| formula | symmetry | functional | remark | heat of formation [eV atom⁻¹] |
|---|---|---|---|---|
| Na2CdSnBr6 | #146 | PBEsol+D3(BJ) | doubtful: it includes the strain energy of another functional's geometry | -1.33 |
| Zn4SbPN6 | #8 | HSE | - | -0.15 |